* zinc(II) oxide (ZnO), Cu_Zn–Li_Zn pair, charge -1, spin 1/2, about Cs symmetry, nucleus: Cu with 4 O at 1.86 to 2.02 Å, part of the defect and with the most spin: DD-PBE0 on HSE06 geometries (remark: transition-metal guests' couplings missed their lab check; much of the isotropic part may be the PAW potential's error; the orbital term is left out, and may be large) ⁶³Cu isotropic hyperfine constant -185 MHz